Formula & System & Theory & Remark & Result \\
\hline
the reaction Ru(CH2CHCHCH2)(PhEt)* → Ru(CH2CHCHCH2)* + PhEt* on Ru(10-11) & PhEt: ethylbenzene & harmonic transition-state theory on RPBE//rev-vdW-DF2 & the barrier may be too low, as DFT didn't follow the whole path; the barrier may be far too high, as the path may not begin at the reactant's lowest pose & log10 of the forward rate constant in s⁻¹ at 200 °C 7.8; log10 of the forward rate constant in s⁻¹ at 300 °C 8.6; log10 of the forward rate constant in s⁻¹ at 400 °C 9.2; log₁₀(k_−1/s⁻¹), reverse step, per site with θ = 1 for each reacting adsorbate, T = 300 °C 5.5; log10 γ at 300 °C, γ = reaction probability per gas-surface collision 0.0 \\
amorphous oxide of In and Ga in the atomic ratio 3:1 & O atom (bonded to 2 In and 1 Ga; 3.13 Å from the defect) at interstitial H (charge -1; as H on metal; nearest metals In at 1.8 Å, In at 2.0 Å, Ga at 2.8 Å, In at 3.0 Å and Ga at 3.1 Å) & HSE06 on r2SCAN geometries & such values missed their lab check; a learned potential made the glass; usually not the lowest form at this charge & ¹⁷O C_Q 5.87 MHz \\
isolated slab with 6 metal-atom layers built from bulk P42/nmc HfO2 in the (101) orientation & indices for (a, b, c) = (3.6, 3.6, 5.2) Å, 2 H2O(ads) per 45 Å² on each side & one-shot HSE06 on r2SCAN+rVV10 orbitals and geometries & not checked against measurements; sensitive to the arrangement of H; the k-mesh can miss a band edge & IE (higher-E_vac face) 7.72 eV; E_vac − E_VBM at the surface with the lower E_vac 7.64 eV; electron affinity χ on the side with the higher vacuum level 1.73 eV; electron affinity χ at the face with the lower vacuum level 1.65 eV; calculated band gap (counting any surface states) 5.99 eV \\
gas-phase abstraction Ru(EtCp)2 + CH3 → Ru(cyclo[C(CHCH3)CHCHCHCH])(EtCp) + CH4 & - & PW6B95-D3(BJ)//ωB97X-D3(BJ) & the same calculation in ωB97M-V missed its lab check on transition metals' reaction enthalpies & ΔHr(T = 298 K) -70.5 kJ mol⁻¹ \\